DFT results

crystal  space group  case  theory  remark  total energy minus that of the P3m1 configuration in which 31% of pairs are unlike [meV/atom]
Mo2SSe2Te  No. 156  P3m1 site ordering, fraction of unlike pairs = 4%  DFT-PBE  doubtful: it includes the strain energy of another functional's geometry  -2.534
Si4Ge2CSn  P3m1  P3m1 order with 27% unlike pairs  PET-MAD-S 1.6 (machine-learned potential)  -  -105.6